Simulation summary

Compound; Space group; System; Theory; Result
Zr4Sb2O; I4/mmm; -; DFT (r2SCAN); "shear modulus of elasticity 25 GPa; Young's modulus of elasticity 70 GPa"
Mo5ReAsTe7; P-1; slab: large; RPBE; "ΔE_H (RPBE) -0.17 eV; ΔE_Cl (RPBE) -0.65 eV; RPBE adsorption energy of H relative to that of Cl 0.48 eV"
Li2P2Se6; C2/m; -; r2SCAN+rVV10; "density ρ 3.70 g/cm^3; energy above the convex hull of competing phases 78 meV atom⁻¹; atomization energy per atom 3.11 eV per atom"
NbVO5; Pnma; -; DFT (r2SCAN); incompressibility 59 GPa
CaSnN2; P6_3/mmc; -; hybrid DFT (HSE06); cell volume per atom 12.9 Å³/atom
MgNi2O4; P2/m; -; r2SCAN+U; "shear modulus of elasticity 92 GPa; Young's modulus of elasticity 229 GPa"
Ca3Mg2As3; P63/mcm; (0001) surface; r2SCAN+rVV10; surface energy 0.65 J m-2
NiSn(BO3)2; R-3; -; hybrid DFT (HSE06); "calculated direct gap E_g^dir 5.48 eV; calculated SOC-corrected band gap 5.18 eV"